CdMgSSe (space group #25) was studied in r2SCAN, where its volume equals 20 Å³/atom.
Within HSE06, BiLi₂O₆Ta (space group #146) (+0.5% isotropic strain within the (0001) plane) is found to have a theoretical bandgap energy of 3.0 eV.
Within SevenNet-l3i5 (machine-learned potential), N₂O₈SnSr (space group #12) (remark: without LO-TO splitting) is found to have a maximum zone-center phonon frequency (no LO-TO splitting) of 1167 cm⁻¹.
AlCu₄Mg (space group #216) was studied in HSE06 (remark: without LO-TO splitting), where its maximum zone-center phonon frequency (no LO-TO splitting) equals 328 cm⁻¹.
Au₄CuIn (space group #12) was studied in HSE06, where its heat of formation equals -0.1 eV/atom.
Within HSE06, Al4NPAs2 (space group P-42m) (+1% biaxial strain in the (001) plane) is found to have a volume of 19 Å³/atom.
InGaAl2Sb4 (space group P-4m2) was studied in WC (remark: doubtful: it includes the strain energy of another functional's geometry), where its heat of formation equals -0.1 eV/atom.
Zr2WN3 (space group Immm) was studied in r2SCAN-L, where its density of states N(E) averaged over approximately EF ± 0.2 eV equals 0.391 states/eV per atom.
Within r2SCAN, AuCl₂Li (space group #122) is found to have an effective mass of electrons of 0.43 m0.
AsP₃Pt₂ (space group #4) was studied in v2-sregTM, where its effective mass of electrons equals 0.19 m0.
PbSeSnTe (space group #25) was studied in PBEsol (remark: without LO-TO splitting), where its maximum zone-center phonon frequency (no LO-TO splitting) equals 105 cm⁻¹.
Within PBEsol, O₁₂Pb₃Sr₄Zr (space group #2) (remark: without LO-TO splitting) is found to have a maximum zone-center phonon frequency (no LO-TO splitting) of 673 cm⁻¹.
Within MACE-MPA-0 (machine-learned potential), Pb₃S₃SeZn (space group #160) (using the SnPb₃S₃Se cell parameters) is found to have a lowest ω_opt(Γ) (< 0 if imaginary) of -35.35 cm⁻¹.
Within PBEsol+SOC, MnSi4 (space group Im-3m) (on the lattice of MnGe4) is found to have a density of states N(E) averaged over approximately EF ± 0.2 eV of 0.677 states/eV per atom, a largest single-site spin moment (m_max) of 2.111 μB and a maximum absolute site-resolved orbital moment m_orb of 0.007 μB.
IrNiPb₄ (space group #123) was studied in PET-OMat-S (machine-learned potential), where its elastic constant C44 equals 5.90 GPa, its Poisson's ratio (Voigt–Reuss–Hill average) equals 0.403, its longitudinal sound speed in the polycrystalline material equals 2.614 km/s, its speed of sound (shear waves, polycrystal) equals 1.052 km/s and its Debye characteristic temperature from elastic data equals 121.8 K.
Within PBEsol, HfSnS4 (space group I-4) (remark: without LO-TO splitting) is found to have a maximum zone-center phonon frequency (no LO-TO splitting) of 376 cm⁻¹.
Within r2SCAN, spinel CdGa2O4 (space group Fd-3m) is found to have a lowest ω_opt(Γ) (< 0 if imaginary) of 132.9 cm⁻¹, a one-third of the trace of the high-frequency dielectric tensor of 4.108, a long-wavelength index of refraction (isotropic average) of 2.027 and a birefringence (ne − no) of 0.000.
Within HSE06, LiSTe₂ (space group #8) is found to have a theoretical bandgap energy of 0.0 eV.
Within LAK, Mo₃Ta₂Ti (space group #123) is found to have a heat of formation of -0.1 eV/atom.
Within PBEsol, Nb5Sn (space group Cmmm) is found to have a density of states N(E) averaged over approximately EF ± 0.2 eV of 0.869 states/eV per atom, a Hill-averaged shear modulus GH of 53.80 GPa, an aggregate Young's modulus Y (VRH) of 146.4 GPa, a directionally averaged bare plasma frequency of 4.036 eV, a direction-averaged resistivity scaling figure of merit (ρ0λ) of 11.78 10⁻¹⁶ Ω m² and a Poisson's ratio (Voigt–Reuss–Hill average) of 0.360.
Cl₂Fr₂K₂O (space group #139) was studied in r2SCAN, where its D_calc equals 4.228 g cm⁻³, its mean nearest-neighbor separation equals 2.884 Å, its lattice constant a equals 5.202 Å, its c-axis lattice parameter equals 17.74 Å and its mean bond length between the Cl site and its 9 nearest neighbours equals 3.598 Å.
Within MACE-MPA-0 (machine-learned potential), GaMoNi₂ (space group #123) is found to have an elastic constant C44 of 119.8 GPa, a Poisson's ratio (Voigt–Reuss–Hill average) of 0.345, a longitudinal sound speed in the polycrystalline material of 5.766 km/s, a speed of sound (shear waves, polycrystal) of 2.807 km/s and a Debye characteristic temperature from elastic data of 402.0 K.
Ge₂Ti₂VZr (space group #115) (-1% isotropic strain within the (001) plane) was studied in HSE06, where its density of states N(E) averaged over approximately EF ± 0.2 eV equals 0.616 states/eV per atom, its E_strain equals 2.850 meV/atom and its average in-plane stress (σxx + σyy)/2 (tensile > 0) equals -2.837 GPa.
Hg2Al (space group Cmmm) was studied in PBEsol, where its heat of formation equals 0.1 eV/atom.